{"compound": "amorphous InGaZnO4 of low density (5.24 g/cm³)", "system": "In atom (with a share of the trapped electrons; neighbours O at 2.10, 2.14, 2.16 and 2.55 Å; nearest metal Ga at 2.70 Å; 3.01 Å from the defect) at interstitial H (charge -1; as a hydroxyl; nearest metals Zn at 2.4 Å, Zn at 2.4 Å, Ga at 2.7 Å, In at 3.0 Å and Zn at 3.4 Å)", "method": "LAK ΔSCF on r2SCAN geometries", "remark": "not checked against measurements; a learned potential made the glass; metals trap two of the electrons, and in HSE06 such forms are almost never as stable as charge +1; includes a lasting rearrangement of the glass; without the cell's charged background, about 0.2 eV higher per unit of positive charge", "ΔEB(In 3d) with respect to the pristine-film In average [eV]": -0.84}
{"compound": "a-In–Ga–Zn–O with cation ratio In:Ga:Zn = 2:2:1", "system": "O atom (bonded to 3 In and 1 Zn at 1.94 to 2.29 Å), pristine, quenched model 1", "method": "r2SCAN with semicore states", "remark": "such values missed their lab check; a learned potential made the glass", "C_Q(¹⁷O) [MHz]": -2.58}
{"compound": "Si(110) with adsorbed H covering the rest of the surface", "system": "band of the Si-H stretch of SiH bonded to three Si (2 modes per cell) at the reacting site after the step SiH2Cl* → SiH* + HCl(g) (at two bonded surface atoms (Si-SiH2Cl and Si-H)), 1.3 nm² surface cell", "method": "PBEsol", "remark": "the product may have lower forms", "harmonic vibrational frequency (intensity-weighted average) [cm-1]": 2079}
{"compound": "gas-phase reaction GaMe2Br → GaMeBr + Me", "method": "ωB97M(2)//PBE0-D3(BJ)", "remark": "not checked against measurements", "bond dissociation enthalpy at 298 K [kJ mol⁻¹]": 316.5}